Calculated properties

At the BEEF-vdW on rev-vdW-DF2 geometries level, an ordered monolayer of the silanetriol C18H40O3Si (O-H* + R-Si(OH)3 → O-Si(OH)2R* + H2O, R = octadecyl) on hydroxylated m-HfO₂(1̄11) with 2.3 μ1-OH and 2.3 bridging OH per nm² (2.29 molecules per nm², 1 per cell) (remark: this kind of calculation missed its lab check; such changes were mostly too negative; the silanes aren't cross-linked; protons moved, so the layer isn't quite the equation's product; includes a rearrangement of the surface) shows a change in work function on coating (the step in the vacuum level, with no band bending) of -1.28 eV.